Simulation summary

Mg1 Ru6 Si5 [#71], 99Ru Mössbauer spectrum | r2SCAN | mean isomer shift δ with respect to metallic ruthenium -0.44 mm/s
B1 Nb1 Ru1 [#51], 99Ru Mössbauer spectrum | r2SCAN | mean isomer shift δ with respect to metallic ruthenium -0.09 mm/s
Fe1 Ir4 Ru3 [#12], 99Ru Mössbauer spectrum | r2SCAN | mean isomer shift δ with respect to metallic ruthenium -0.11 mm/s
La4FeRu3As4O4 [P-4m2], 99Ru Mössbauer spectrum | r2SCAN | mean isomer shift δ with respect to metallic ruthenium -0.48 mm/s
B2 Mg1 Ru5 Ta2 [#127], 99Ru Mössbauer spectrum | r2SCAN | mean isomer shift δ with respect to metallic ruthenium -0.19 mm/s